Computed values

1. Sc2Zn3Ga2 (space group No. 12): r²SCAN absorption of a small sphere in water (400 to 700 nm) 14 μm²/μm³, absorption of a small sphere in water (700 to 1350 nm) 5.8 μm²/μm³
2. Hf2AgAu (space group No. 99): r²SCAN absorption of a small sphere in water (400 to 700 nm) 10 μm²/μm³, absorption of a small sphere in water (700 to 1350 nm) 4.4 μm²/μm³
3. MnPd7Sb2 (space group I4/mmm): r²SCAN absorption of a small sphere in water (400 to 700 nm) 17 μm²/μm³, absorption of a small sphere in water (700 to 1350 nm) 5.4 μm²/μm³
4. Ca2NiAs2 (space group C2/m): r²SCAN absorption of a small sphere in water (400 to 700 nm) 18 μm²/μm³, absorption of a small sphere in water (700 to 1350 nm) 7.1 μm²/μm³
5. Y4PtTe2S (space group No. 10): r2SCAN+rVV10 absorption of a small sphere in water (400 to 700 nm) 13 μm²/μm³, absorption of a small sphere in water (700 to 1350 nm) 14 μm²/μm³
6. Sc2PdB6 (space group No. 55): r²SCAN absorption of a small sphere in water (400 to 700 nm) 16 μm²/μm³, absorption of a small sphere in water (700 to 1350 nm) 7.5 μm²/μm³
7. Ca2Pd4InAs3 (space group P-4m2): r²SCAN absorption of a small sphere in water (400 to 700 nm) 29 μm²/μm³, absorption of a small sphere in water (700 to 1350 nm) 6.5 μm²/μm³
8. Gd3CCl3 (space group No. 214): r²SCAN absorption of a small sphere in water (400 to 700 nm) 18 μm²/μm³, absorption of a small sphere in water (700 to 1350 nm) 14 μm²/μm³
9. La3PtSe2 (space group No. 71): r2SCAN+rVV10 absorption of a small sphere in water (400 to 700 nm) 10 μm²/μm³, absorption of a small sphere in water (700 to 1350 nm) 13 μm²/μm³
10. Ca5YZn6 (space group No. 65): r²SCAN absorption of a small sphere in water (400 to 700 nm) 26 μm²/μm³, absorption of a small sphere in water (700 to 1350 nm) 8.3 μm²/μm³
11. BaSrBiO4 (space group No. 107): r²SCAN absorption of a small sphere in water (400 to 700 nm) 3.0 μm²/μm³, absorption of a small sphere in water (700 to 1350 nm) 24 μm²/μm³
12. Sr3Ag3Au8 (space group No. 71): r²SCAN absorption of a small sphere in water (400 to 700 nm) 30 μm²/μm³, absorption of a small sphere in water (700 to 1350 nm) 5.1 μm²/μm³
13. Zr4GeP2 (space group No. 63): r²SCAN absorption of a small sphere in water (400 to 700 nm) 15 μm²/μm³, absorption of a small sphere in water (700 to 1350 nm) 5.8 μm²/μm³
14. Cr2Fe3Ge2 (space group No. 160): r²SCAN absorption of a small sphere in water (400 to 700 nm) 14 μm²/μm³, absorption of a small sphere in water (700 to 1350 nm) 4.3 μm²/μm³
15. SrCu2P4 (space group No. 70): r²SCAN absorption of a small sphere in water (400 to 700 nm) 8.2 μm²/μm³, absorption of a small sphere in water (700 to 1350 nm) 2.9 μm²/μm³
16. NbPd6Au (space group No. 123): r²SCAN absorption of a small sphere in water (400 to 700 nm) 9.7 μm²/μm³, absorption of a small sphere in water (700 to 1350 nm) 2.7 μm²/μm³
17. Y2NbPt4Ge3 (space group No. 115): r²SCAN absorption of a small sphere in water (400 to 700 nm) 12 μm²/μm³, absorption of a small sphere in water (700 to 1350 nm) 5.8 μm²/μm³
18. ScPt2 (space group No. 62): r²SCAN absorption of a small sphere in water (400 to 700 nm) 13 μm²/μm³, absorption of a small sphere in water (700 to 1350 nm) 4.3 μm²/μm³
19. Tl2F5 (space group No. 15): r²SCAN absorption of a small sphere in water (400 to 700 nm) 1.6 μm²/μm³, absorption of a small sphere in water (700 to 1350 nm) 45 μm²/μm³
20. SrRhCuIn (space group R3m): r²SCAN absorption of a small sphere in water (400 to 700 nm) 27 μm²/μm³, absorption of a small sphere in water (700 to 1350 nm) 6.4 μm²/μm³
21. LaIrIn (space group No. 12): r²SCAN absorption of a small sphere in water (400 to 700 nm) 16 μm²/μm³, absorption of a small sphere in water (700 to 1350 nm) 6.1 μm²/μm³
22. Pd2MnIn (space group No. 123): r²SCAN absorption of a small sphere in water (400 to 700 nm) 23 μm²/μm³, absorption of a small sphere in water (700 to 1350 nm) 6.5 μm²/μm³
23. Rh2CuB (space group No. 63): r²SCAN absorption of a small sphere in water (400 to 700 nm) 14 μm²/μm³, absorption of a small sphere in water (700 to 1350 nm) 5.8 μm²/μm³
24. ordered Ga0.5Al0.5 (space group No. 2): r²SCAN absorption of a small sphere in water (400 to 700 nm) 1.7 μm²/μm³, absorption of a small sphere in water (700 to 1350 nm) 0.64 μm²/μm³
25. Mg2CuAg5 (space group Pbam): r²SCAN absorption of a small sphere in water (400 to 700 nm) 28 μm²/μm³, absorption of a small sphere in water (700 to 1350 nm) 0.51 μm²/μm³
26. La5RhTe4 (space group No. 139): r2SCAN+rVV10 absorption of a small sphere in water (400 to 700 nm) 11 μm²/μm³, absorption of a small sphere in water (700 to 1350 nm) 16 μm²/μm³
27. YMo2SiC (space group No. 63): r²SCAN absorption of a small sphere in water (400 to 700 nm) 15 μm²/μm³, absorption of a small sphere in water (700 to 1350 nm) 4.5 μm²/μm³
28. ScMgNiZn (space group No. 216): r²SCAN absorption of a small sphere in water (400 to 700 nm) 23 μm²/μm³, absorption of a small sphere in water (700 to 1350 nm) 6.7 μm²/μm³
29. NbV6W5 (space group No. 71): r²SCAN absorption of a small sphere in water (400 to 700 nm) 11 μm²/μm³, absorption of a small sphere in water (700 to 1350 nm) 5.1 μm²/μm³
30. Tl4SnSe3 (space group I4/mcm): r2SCAN+rVV10 absorption of a small sphere in water (400 to 700 nm) 7.2 μm²/μm³, absorption of a small sphere in water (700 to 1350 nm) 1.9 μm²/μm³
31. BaPdPt2In4 (space group No. 166): r²SCAN absorption of a small sphere in water (400 to 700 nm) 27 μm²/μm³, absorption of a small sphere in water (700 to 1350 nm) 4.0 μm²/μm³
32. Fe8Ni (space group No. 139): r²SCAN absorption of a small sphere in water (400 to 700 nm) 16 μm²/μm³, absorption of a small sphere in water (700 to 1350 nm) 5.4 μm²/μm³